PET-OMat-S (machine-learned potential) gives LaCe2Fe3Ge9 (Fmm2) a volume per atom of 18.6 Å^3/atom. DFT-PBEsol predicts that GaSn2Zr5 (I4/mcm) has a min. optical phonon freq. at Γ (imag. as negative) of 75.26 cm-1. r2SCAN+rVV10 predicts that a 2D slab of CrF6Ge2 (P-1) (1-layer) has an electron affinity of 2.38 eV. PBEsol+DMFT gives Al2Fe3MnZn2 (Fmmm) a theoretical bandgap of 0.00 eV. DFT (LDA) gives the (110) face of CoNbTi2 (P4/mmm) (film 8.5 angstroms in thickness) (remark: doubtful: it includes the strain energy of another functional's geometry) a surface energy γ of 2.26 J/m2. DFT-PBEsol gives a neutral Sn-on-Nb antisite (14-fold site) in Nb4Sn3 (I4/mmm) (35-atom cell, Nb-rich) a formation enthalpy of 2.10 eV. DFT (LDA) predicts that the (100) face of BMg2 (C2/m) (film 10.8 angstroms in thickness) (remark: doubtful: it includes the strain energy of another functional's geometry) has a surface energy γ of 1.35 J/m2. DFT-PBEsol gives Al4Ga2LaPd (P4/mmm) a volume per atom of 18.6 Å^3/atom. vdW-DF-cx gives the point defect Ti(Ni) in Cr3Si-type NiV3 (on 1 of 8 sublattice sites) (remark: doubtful: it includes the strain energy of another functional's geometry) a ΔE_sub of 1.02 eV. DFT-PBEsol predicts that the (010) face of ferrous pyrophosphate (P21/c) (film 4.9 angstroms in thickness) has a total magnetic moment per atom of 0.73 μ_B/atom. DFT-HSE06 predicts that SrRhBi (P21/m) (remark: doubtful) has a theoretical min. direct gap of 0.773 eV. HISS predicts that the (10-10) face of FHK2 (R-3m) (film 6.7 angstroms in thickness) has a theoretical min. direct gap of 2.933 eV.